Ca2RuAuO6 (R3) by PBEsol+DMFT -> maximum long-time d-shell magnetic moment in the paramagnetic phase 0.877 μ_B, largest instantaneous d-electron local moment 1.818 μ_B, effective mass enhancement 1.840
SrCaCu4O4 (I-4m2), +6.75% shear strain between [100] and [001] by mBJ (remark: doubtful: the cells may differ in a second way, such as a distortion that only some of them made, so their differences needn't come from the stated change) -> conduction-band effective mass 0.58 m_e